Computed values

r2SCAN meta-GGA predicts that Gd4Ni6Al23 (space group C2/m) has a stiffness matrix element C46 of 8.3 GPa.

r2SCAN meta-GGA gives ordered Sr0.25Ca0.75Al2 (space group R3m) a stiffness matrix element C11 of 118 GPa, a stiffness matrix element C12 of 28.1 GPa, a stiffness matrix element C13 of 28.4 GPa, a stiffness matrix element C33 of 117 GPa, a stiffness matrix element C44 of 44.3 GPa and a stiffness matrix element C14 of -0.2 GPa.

r2SCAN+U predicts that ErCoO3 (space group Pnma) has a stiffness matrix element C11 of 355 GPa, a stiffness matrix element C12 of 148 GPa, a stiffness matrix element C13 of 192 GPa, a stiffness matrix element C22 of 419 GPa, a stiffness matrix element C23 of 135 GPa and a stiffness matrix element C33 of 339 GPa.

r2SCAN meta-GGA predicts that Hf3TaAl2C2 (space group P3m1) has a stiffness matrix element C11 of 320 GPa, a stiffness matrix element C12 of 67.3 GPa, a stiffness matrix element C13 of 94.4 GPa, a stiffness matrix element C33 of 279 GPa, a stiffness matrix element C44 of 127 GPa and a stiffness matrix element C14 of -0.4 GPa.

r2SCAN meta-GGA gives CaRhPt (space group Imma) a stiffness matrix element C44 of 86.7 GPa, a stiffness matrix element C55 of 85.4 GPa and a stiffness matrix element C66 of 54.4 GPa.

r2SCAN+rVV10 gives C16H16Cl2O2Sn (space group Cc) a stiffness matrix element C46 of 0.0 GPa.

r2SCAN meta-GGA predicts that Ti2Pd3Cu2 (space group C2/m) has a stiffness matrix element C44 of 103 GPa, a stiffness matrix element C55 of 69.0 GPa, a stiffness matrix element C66 of 89.0 GPa, a stiffness matrix element C15 of -14.7 GPa, a stiffness matrix element C25 of 2.2 GPa and a stiffness matrix element C35 of 14.7 GPa.

r2SCAN meta-GGA predicts that Y4PdPt3 (space group Pm) has a stiffness matrix element C44 of 43.4 GPa, a stiffness matrix element C55 of 33.3 GPa, a stiffness matrix element C66 of 45.4 GPa, a stiffness matrix element C15 of 1.0 GPa, a stiffness matrix element C25 of 0.5 GPa and a stiffness matrix element C35 of -0.7 GPa.

r2SCAN+rVV10 predicts that Ag2InSe3 (space group Cc) has a stiffness matrix element C46 of -3.2 GPa.

r2SCAN+rVV10 gives C16H18O6 (space group P-1) a stiffness matrix element C44 of 9.2 GPa, a stiffness matrix element C55 of 14.3 GPa, a stiffness matrix element C66 of 5.0 GPa, a stiffness matrix element C14 of 3.7 GPa, a stiffness matrix element C15 of -4.9 GPa and a stiffness matrix element C16 of -0.8 GPa.

r2SCAN meta-GGA gives NiPdRhS4 (space group Imma) a stiffness matrix element C44 of 34.1 GPa, a stiffness matrix element C55 of 35.5 GPa and a stiffness matrix element C66 of 27.6 GPa.

r2SCAN meta-GGA gives Ba3Au2Ga4 (space group C2/m) a stiffness matrix element C11 of 65.1 GPa, a stiffness matrix element C12 of 32.7 GPa, a stiffness matrix element C13 of 36.1 GPa, a stiffness matrix element C22 of 80.1 GPa, a stiffness matrix element C23 of 33.8 GPa and a stiffness matrix element C33 of 66.1 GPa.